Computed values

With r2SCANh, we obtain for Cs10Bi8Cu4S19 (R3m) a calculated band gap E_g of 1.9 eV.
With r2SCAN meta-GGA, we obtain for RuInSrO5 (Pbam, orthorhombic) a calculated band gap E_g of 0.5 eV.
Calculations on Ru2TiCrSrBa2KO12 (R3m, rhombohedral) with HSE06 hybrid DFT yield a calculated band gap E_g of 1.5 eV.
With r2SCAN+U, we obtain for Co2BaGeO6 (I4/mmm, tetragonal) a calculated band gap E_g of 1.0 eV.